Task: estimate the rev-vdW-DF2 result for the reaction Ir(MeCp)* + O* → Ir* + cyclo[C(CH3)(O)CHCHCHCH]* on Ir(111) (remark: this method puts whole depositions too far uphill).
Answer: reaction energy with each species adsorbed separately 1.09 eV

Q: What does ωB97M-V//r2SCAN+rVV10 give for the reaction O-H* + O-Hf(NEt2)3* → (O)2Hf(NEt2)2* + HNEt2 (later ligand exchange; following O-H* + Hf(NEt2)4 → O-Hf(NEt2)3* + HNEt2; the grafted Hf is bonded to one O of the surface) on OH-terminated amorphous SiO2 (4.1 OH/nm²) (surface supercell of 1.45 nm²) (remark: not checked against measurements; one patch of a glass that a learned potential made)?
A: The reaction energy to the separated products at the best site found is -0.21 eV.